DFT results

CuTaO₃ (R3̄c) by r²SCANh → magnetic moment 0.00 μB/atom
SrPbCu4O4 (P2/c) by r²SCAN+U → magnetic moment 0.00 μB/atom
AtBr (Cmc21) by r²SCAN+D4 → magnetic moment 0.00 μB/atom
SrZn₂O₃ (Immm) by DFT-r2SCAN → magnetic moment 0.00 μB/atom
RbBiO2 (Pbcn) by r²SCAN+rVV10 → magnetic moment 0.00 μB/atom
LaBiTe3 (R3m) by optB86b-vdW → magnetic moment 0.00 μB/atom
CdZnSi2As4 (I-42m) by DFT-r2SCAN → magnetic moment 0.00 μB/atom
MgGa₂As₂S₄ (R3̄m) by r²SCAN+rVV10 → magnetic moment 0.00 μB/atom
Rb7Na3Er4(IO3)F21 (R3) by r²SCAN+rVV10 (remark: 4f moments left out) → magnetic moment 0.00 μB/atom
ordered W₀.₅Mo₀.₅S₂ (R3̄m) by r²SCAN+rVV10 → magnetic moment 0.00 μB/atom
V₂Mo₃H (I4̄m2) by DFT-PBEsol → magnetic moment 0.00 μB/atom
Pd₂Cu₁₁Zn₇ (Pmmm) by DFT-r2SCAN → magnetic moment 0.00 μB/atom
ordered Ga₁.₂₅Al₁.₇₅O₄ (P6₃/mmc) by DFT-r2SCAN → magnetic moment 0.00 μB/atom
Sc₄Te₄Se (C2/m) by r²SCAN+rVV10 → magnetic moment 0.00 μB/atom
Pt₃AlO₆ (P2₁/m) by DFT-r2SCAN → magnetic moment 0.00 μB/atom
Pd3CuZn5 (C2/m) by DFT-r2SCAN → magnetic moment 0.00 μB/atom